The (110) surface of Ta2W2VC5 in I4/mmm (6.5 Å film) was studied in DFT (r2SCAN), where its D(E) averaged from about 0.2 eV below to about 0.2 eV above EF equals 0.525 states/eV per atom.